Computed values

W on Hf's site near the interface of amorphous HfO2 on monolayer WS2, 2.3 Å into the amorphous HfO2 from interface 1, at a site bonded to 6 O; HSE06+D3(BJ) (remark: one site in one model; one charge is only metastable; this method missed its lab check); E_t − E_V (+1/0, ML WS2) 2.67 eV; (+1/0) thermodynamic charge transition level referenced to the conduction-band minimum of monolayer WS2, positive downward -0.60 eV; (+1/0) charge transition level above the VBM of amorphous HfO2 3.94 eV; trap depth below the conduction band of amorphous HfO2, +1/0 transition 1.61 eV